Lu2AlNbO7 (Cm, #8), neutral Nb interstitial, 33-atom simulation cell, with respect to the elemental phases; vdW-DF2 (remark: doubtful: it includes the strain energy of another functional's geometry); defect formation energy: 4.57 eV
Ta5Mo4Pt (P4/mmm), (110) surface, 6.8 Å film; r²SCAN+SOC (remark: doubtful); density of states within about 0.2 eV of the Fermi level: 0.837 states/eV per atom
Sr2PtH4 (I4/mmm, #139), neutral vacancy on the H sublattice (1-fold site), 35-atom simulation cell, with respect to the elemental phases; HSE06 (remark: doubtful: it includes the strain energy of another functional's geometry); defect formation energy: 1.67 eV
V6WMo (P4/mmm), neutral V vacancy (site 3 of 3), 32-atom cell; r2SCAN; density of states within about 0.4 eV of the Fermi level: 1.242 states/eV per atom
Be2Si2PAs3 (C2), Ge substituting for As (site 1 of 2), 16.7% Ge; HSE06; calculated widest gap near the Fermi level: 0.746 eV; calculated gap between filled and empty levels: 0.000 eV
VIr2 (I4_1/amd, #141), (101) face, film thickness 3.7 Å; PBEsol; density of states within about 0.2 eV of the Fermi level: 0.866 states/eV per atom; largest spin moment on one atom: 0.000 μB
Ti3Cu2O (P4132), (001) surface, 6.6 Å film; BEEF-vdW; density of states within about 0.2 eV of the Fermi level: 1.061 states/eV per atom
TaPt2 (I4/mmm, #139); PBEsol; density of states within about 0.2 eV of the Fermi level: 0.411 states/eV per atom; mean Fermi velocity: 5.132 10⁵ m/s; shear modulus (Hill average): 74.00 GPa; Young's modulus (Hill average): 203.9 GPa; elastic constant C11: 321.6 GPa; elastic constant C12: 299.8 GPa
CrPd2Au (P4/mmm, #123); r2SCAN; volume: 15.4 Å³/atom
TaW3Co6 (P1, #1); PBEsol; density of states within about 0.4 eV of the Fermi level: 0.888 states/eV per atom; energy of mixing from Ta2Co3 and W2Co3 in the Fdd2 structure: 1.042 meV/atom
Sc5Au4In (P4/mmm), (101) surface, 9.9 Å film; PET-OMat-S (machine-learned potential); surface energy: 1.23 J/m2
cubic perovskite KTO, Ag-on-Ta substitution, 12.5% Ag substitution; r2SCAN; lattice constant a: 3.996 Å; mean distance from the doped site to its 6 nearest neighbours: 2.057 Å; change in volume per atom: 0.446 %
Cd3MgZn2Se5Te (Cm, #8); PBEsol; calculated band gap: 0.85 eV
Au3InGaSb, film with its surfaces parallel to the (100) planes, thickness t ≈ 8 Å (ordered-cell indices), Cd substitution at the outermost In sites; r2SCAN; density of states within about 0.2 eV of the Fermi level: 0.235 states/eV per atom
MgCdZn2O4 (Pmm2, #25), Hg-on-Zn substitution, on 1 of 8 sublattice sites; vdW-DF-C09 (remark: doubtful: it includes the strain energy of another functional's geometry); substitution energy: 2.28 eV
Ti2RuB2 (P4/mbm, #127), (100) face, film thickness 5.8 Å; r2SCAN; work function: 3.81 eV
VAu3 (P4/nmm, #129), (101) face, film thickness 9.1 Å; LDA; work function: 5.19 eV
Sn2GeSi9 (P1, #1); HSE06; calculated widest gap near the Fermi level: 0.741 eV; calculated gap between filled and empty levels: 0.741 eV
NbTi2Te6 (C2/m, #12), 2D sheet, 1-layer-thick film; r²SCAN+D3(BJ); work function: 4.77 eV
BaPdO3 (P6_3mc, #186); PBEsol; mean electronic relative permittivity: 5.745; long-wavelength refractive index (mean over directions): 2.397
InGa2P3 (P2), neutral P vacancy (next to 3 Ga and 1 In), 24-atom cell; HSE06 (remark: doubtful: a missing or small moment may come from starting with too little spin, or none); calculated gap between filled and empty levels: 0.000 eV; net spin moment of the cell: 0.000 μB; largest spin moment on one atom: 0.000 μB
Co2AlSi (P4/mmm, #123), (110) face, film thickness 7.6 Å; r2SCAN; work function: 5.00 eV
SnSi4C (Imm2), neutral Si vacancy (site 2 of 4), 30-atom cell, from the pure elements; PBEsol; defect formation energy: -0.42 eV
IrCo5 (Cm, #8), (010) face, film thickness 6.4 Å; HSE06 (remark: doubtful: it includes the strain energy of another functional's geometry); surface energy: 1.78 J/m2
KLiZnTe2 (I-4m2), (100) surface, 8.7 Å film; r2SCAN; mean distance to the nearest neighbour: 2.786 Å; distance between the film's outermost nuclei: 9.985 Å; shortest distance between two atoms: 2.566 Å
Ni2Cu13 (P-1, #2), (100) face, film thickness 8.1 Å; vdW-DF2; calculated band gap: 0.00 eV
tungsten(VI) dichloride dioxide (WO2Cl2) (Cc, #9), 2D sheet, 1-layer-thick film; HSE12s; electron affinity: 5.84 eV
Ti3MoGa2 (P4/mmm, #123), (110) face, film thickness 4.5 Å; PBEsol; work function: 4.63 eV
Zn3SbI3 (Pm, #6), neutral Zn interstitial, 28-atom simulation cell, with respect to the elemental phases; r2SCAN; defect formation energy: 1.67 eV
ordered InP0.75As0.25 (I2_12_12_1, #24), Pb-on-In substitution (next to 4 P), 6.25% Pb substitution; r2SCAN; lattice constant a: 5.990 Å; lattice constant b: 5.992 Å; lattice constant c: 23.90 Å; mean distance from the doped site to its 4 nearest neighbours: 2.713 Å; change in volume per atom: 1.502 %
SrAuZn2Ga (I4mm, #107), neutral Ga interstitial, supercell of 25 atoms; LDA; density of states within about 0.4 eV of the Fermi level: 0.388 states/eV per atom
L12 titanium trialuminide (Pm-3m, #221), (111) face, film thickness 4.6 Å; HSE06 (remark: doubtful); electron affinity: 4.23 eV